DFT results

Within r2SCAN+SOC, the PtAu3(110) surface (No. 47) (4.6 Å thin film) is found to have a surface energy σ of 1.13 J/m^2.
Cs2Li2TiSe4 (No. 21) was studied in DFT-r2SCAN, where its effective mass of electrons equals 1.86 m_0.
Within DFT-r2SCAN, In5AlP3As3 (No. 1) is found to have a lattice parameter a of 4.186 Å, a cell parameter along the b axis of 6.868 Å and a lattice parameter c of 11.08 Å.
Within PBEsol+D3(BJ), the (010) surface of lithium azide (LiN3) (C2/m) (9.9 Å film) is found to have an ionization energy of 5.83 eV.
Within DFT-r2SCAN, ZrOs3B2 (P6/mmm) is found to have a density of states within about 0.4 eV of the Fermi energy of 0.591 states/eV per atom.
Iron replacing iridium in Ca4Ir (No. 221) (1/8 substitution) was studied in vdW-DF2 (remark: doubtful: it includes the strain energy of another functional's geometry), where its energy of substitution equals 2.52 eV.
the Mo3Ru5(11-20) surface (No. 187) (5.5 Å thin film) was studied in DFT-PBEsol, where its vacuum work function equals 4.49 eV.
Within DFT-PBEsol, PtAg8 (No. 139) is found to have a mean atomic volume of 16.4 A^3/atom.
Copper replacing silver in ZrNi4Ag (No. 216) (1/4 substitution) was studied in AM05, where its density of states within about 0.4 eV of the Fermi energy equals 0.774 states/eV per atom.
RuNi2Al3 (No. 123) was studied in DFT-PBEsol, where its density of states within about 0.2 eV of the Fermi energy equals 0.369 states/eV per atom, its VRH shear modulus G equals 100.6 GPa, its VRH-averaged elastic modulus E equals 255.5 GPa, its elastic constant C11 equals 271.0 GPa, its elastic constant C12 equals 150.8 GPa and its elastic constant C13 equals 124.9 GPa.
Within DFT-HSE06, Ag5Al (No. 123) is found to have a density of states within about 0.4 eV of the Fermi energy of 0.243 states/eV per atom.
The (010) surface of CaZr5N6 (C2/m) (9.7 Å film) was studied in r2SCAN+SOC (remark: doubtful: it includes the strain energy of another functional's geometry), where its surface energy σ equals 3.20 J/m^2.
Lutetium replacing vanadium in Ba3V2O8 (No. 166) (1/4 substitution) was studied in DFT-r2SCAN, where its calculated energy gap between occupied and unoccupied states equals 1.013 eV.
Within r2SCAN+rVV10, the Ir2NiGe4(110) surface (No. 12) (10.1 Å thin film) is found to have a density of states within about 0.2 eV of the Fermi energy of 0.438 states/eV per atom.
Within vdW-DF-cx, tungsten replacing manganese in Ta2MnSe4 (No. 2) (1/4 substitution) is found to have a density of states within about 0.4 eV of the Fermi energy of 0.417 states/eV per atom, a spin polarization around the Fermi energy of -0.85 %, a total spin moment per cell of 3.396 μB and a maximum spin magnetic moment on a single atom of 4.012 μB.
Sulfur replacing bromine in anti-K2NiF4-type K4OBr2 (1/10 substitution) was studied in DFT-r2SCAN, where its calculated width of the largest electronic gap close to EF equals 1.791 eV and its calculated energy gap between occupied and unoccupied states equals 0.000 eV.
Within HSE12s, Pt2NiCu3 (No. 12) is found to have a density of states within about 0.2 eV of the Fermi energy of 0.352 states/eV per atom.
Within DFT-PBEsol, Cl substituting for P (site 2 of 2) in Y6P3TeSe2 (P-1) (1 in 9) is found to have an energy of substitution of 0.69 eV.
Within HISS, the Ti2Rh6B(111) surface (No. 225) (13.5 Å thin film) is found to have a density of states within about 0.2 eV of the Fermi energy of 0.572 states/eV per atom.
Within DFT-r2SCAN, the (001) surface of MgNi4As2 (P42/mnm) (5.5 Å film) is found to have a surface energy σ of 1.55 J/m^2.
Within PET-OMat-S (machine-learned potential), Pd4NiIn5 (No. 123) is found to have an E_form of -0.41 eV atom⁻¹.
Palladium replacing titanium in rock-salt TiN (No. 225) (1/27 substitution) was studied in DFT-HSE06, where its density of states within about 0.4 eV of the Fermi energy equals 0.257 states/eV per atom.
Ni3AgCu2Al8 (Pm) was studied in DFT-r2SCAN (remark: doubtful: it includes the strain energy of another functional's geometry), where its ΔE_mix vs. R3m Ag2CuAl4 and R3m Ni2CuAl4 equals 18.70 meV atom⁻¹.
Aluminum replacing gallium in Hf2FeIr2CoGa2 (No. 115) (dopant: Al, 12.5%) was studied in vdW-DF, where its density of states within about 0.4 eV of the Fermi energy equals 0.401 states/eV per atom, its spin polarization around the Fermi energy equals 2.75 %, its total spin moment per cell equals 3.499 μB and its maximum spin magnetic moment on a single atom equals 0.967 μB.
La substituting for Bi in Cs2LiBiCl6 (Fm-3m) (1 in 4) was studied in DFT-r2SCAN, where its lattice parameter a equals 10.62 Å, its doped-site bond distance d_avg, averaged over the 6 nearest neighbours equals 2.768 Å and its ΔV_atom/V_atom equals 0.787 %.
Niobium replacing zirconium in cubic MgZrF6 (1/4 substitution) was studied in M05-2X, where its calculated energy gap between occupied and unoccupied states equals 6.039 eV, its total spin moment per cell equals 1 μB and its maximum spin magnetic moment on a single atom equals 0.823 μB.
Cu2Ga2Te3S (No. 5) was studied in mBJ, where its harmonic mean of the directional hole effective masses equals 0.346 m_0.
Within DFT-r2SCAN, Mo3Se3I (No. 148) is found to have a density of states within about 0.4 eV of the Fermi energy of 0.485 states/eV per atom.
Gallium replacing aluminum in AlSi2O6 (No. 21) (1/4 substitution) was studied in DFT-r2SCAN, where its density of states within about 0.4 eV of the Fermi energy equals 0.619 states/eV per atom.
the HgAlSCl(11-20) surface (No. 156) (3.6 Å thin film) was studied in DFT-HSE06, where its mean nearest-neighbor separation equals 2.559 Å, its slab thickness between the outermost nuclei equals 2.437 Å and its shortest nearest-neighbor distance equals 2.201 Å.
Within PET-OMAD-S (machine-learned potential), MgSc2Zn (Fm-3m) is found to have a mean atomic volume of 20.0 A^3/atom.
A neutral oxygen interstitial defect in K2Cd2STe2 (No. 12) (calculated in a cell of 28 atoms) was studied in mBEEF, where its calculated width of the largest electronic gap close to EF equals 1.754 eV and its calculated energy gap between occupied and unoccupied states equals 1.754 eV.